[r2SCAN meta-GGA] V_O + H near the interface of a-SiO2 on a-InGaZnO4 (model 2), within non-crystalline InGaZnO4, 1.2 Å from interface no. 1 (remark: one site in one model; not checked against measurements): energy required to remove the H atom to a free neutral atom at fixed defect charge +1 = 3.41 eV